DFT results

Crystal & Case & Functional & Remark & Result \\
\hline
a-In-Zn-O (cation ratio In:Zn = 1:1) & Zn atom (bonded to 4 O; 2.95 Å from the defect) at an O vacancy holding two H (charge +2; as one H on metal and a hydroxyl; the missing O was bonded to 3 In; nearest metals In at 1.9 Å, In at 2.3 Å, In at 2.7 Å, Zn at 3.3 Å and Zn at 3.4 Å) & r2SCAN & such values missed their lab check; a learned potential made the glass; includes a lasting rearrangement of the glass & ⁶⁷Zn quadrupolar coupling constant C_Q 49.4 MHz; η (EFG) 0.15 \\
amorphous In-Ga-Zn oxide (In:Ga:Zn = 1:3:2) & Zn atom (bonded to 4 O; to 3 O without the defect; 3.50 Å from the defect) at an O vacancy with one H 2.2 Å away (charge -1; as H on metal; the missing O was bonded to 3 Ga; the metals nearest to the vacant site are Ga at 1.6 Å, Ga at 1.6 Å, Ga at 2.5 Å, Ga at 3.2 Å and Ga at 3.3 Å) & r2SCAN & such values missed their lab check; a learned potential made the glass; metals trap two of the electrons, and in HSE06 such forms are almost never as stable as charge +1 & ⁶⁷Zn quadrupolar coupling constant C_Q 28.1 MHz; η (EFG) 0.70 \\
a-Ga-Zn-O (cation ratio Ga:Zn = 1:2) & Zn atom (bonded to 4 O; 3.44 Å from the defect) at interstitial H (charge +1; as a hydroxyl; nearest metals Ga at 2.4 Å, Zn at 2.5 Å, Zn at 2.6 Å, Zn at 2.8 Å and Ga at 2.9 Å) & LAK on r2SCAN geometries & such values missed their lab check; a learned potential made the glass; includes a lasting rearrangement of the glass & ⁶⁷Zn quadrupolar coupling constant C_Q 46.1 MHz \\
a-In–Ga–Zn–O with cation ratio In:Ga:Zn = 3:2:1 & Zn atom (bonded to 5 O; 3.68 Å from the defect) at an O vacancy (charge +2; the missing O was bonded to 2 In, 1 Ga and 1 Zn; nearest metals In at 2.4 Å, In at 2.5 Å, Ga at 2.6 Å, Zn at 2.9 Å and Zn at 3.0 Å) & HSE06 on r2SCAN geometries & such values missed their lab check; a learned potential made the glass & ⁶⁷Zn quadrupolar coupling constant C_Q 8.3 MHz \\
a-Ga-Zn-O (cation ratio Ga:Zn = 1:5) & Zn atom (bonded to 5 O at 1.94 to 2.35 Å), quenched, defect-free, sample ID 4 & r2SCAN with semicore states & such values missed their lab check; a learned potential made the glass & ⁶⁷Zn quadrupolar coupling constant C_Q 18.4 MHz \\
a-In–Ga–Zn–O with cation ratio In:Ga:Zn = 4:1:1 & Zn atom (bonded to 4 O; 2.79 Å from the defect) at interstitial H (charge +1; as a hydroxyl; nearest metals In at 2.7 Å, Zn at 2.7 Å, Zn at 2.8 Å, In at 2.8 Å and In at 2.9 Å) & r2SCAN & such values missed their lab check; a learned potential made the glass & ⁶⁷Zn quadrupolar coupling constant C_Q 19.4 MHz; η (EFG) 0.40 \\
a-Ga-Zn-O (cation ratio Ga:Zn = 5:1) & Zn atom (bonded to 4 O; 3.66 Å from the defect) at an O vacancy holding one H (charge -1; as H on metal; the missing O was bonded to 3 Ga and 1 Zn; nearest metals Ga at 1.6 Å, Ga at 1.7 Å, Ga at 2.3 Å, Zn at 2.6 Å and Ga at 3.4 Å) & HSE06 on r2SCAN geometries & such values missed their lab check; a learned potential made the glass; metals trap two of the electrons & ⁶⁷Zn quadrupolar coupling constant C_Q -17.7 MHz \\
amorphous In-Ga-Zn oxide (In:Ga:Zn = 1:3:6) & Zn atom (bonded to 5 O; to 4 O without the defect; 3.98 Å from the defect) at interstitial H (charge -1; as a hydroxyl; nearest metals Zn at 2.6 Å, Zn at 2.6 Å, Zn at 2.6 Å, Ga at 2.7 Å and Zn at 2.7 Å) & HSE06 on r2SCAN geometries & such values missed their lab check; a learned potential made the glass; metals trap two of the electrons, and in HSE06 such forms are almost never as stable as charge +1; includes a lasting rearrangement of the glass; the sign means little, as η is near 1 & ⁶⁷Zn quadrupolar coupling constant C_Q -13.9 MHz \\